ωB97X-D3(BJ) predicts that gaseous Sn(SiH3)4⁻ (doublet, anion of: tetrakis(silyl)tin) has a minimum Sn–Si distance between central atom and ligand of 2.560 Å, a center-to-ligand d_max(Sn–Si) of 2.695 Å, a smallest silicon–tin–silicon angle of 94 degrees and a θ_max(Si–Sn–Si) of 164 degrees.